{"compound": "Mg₃Y₃Pt₂Al", "space_group": "P-62m, No. 189", "method": "r2SCAN+SOC", "N(E) within ~0.2 eV of EF [states/eV per atom]": 0.636}